Calculated properties

Compound; System; Functional; new bromine–zinc bond length in the product [Å]; new boron–oxygen bond length in the product [Å]
clean w-ZnO(10-10); ligand transfer O* + BBr3 → O-BBr2* + Br*, which hands Br to a top Zn atom (originally bonded to 3 O), A = 1.34 nm² per surface cell; r2SCAN+rVV10; 2.45; 1.32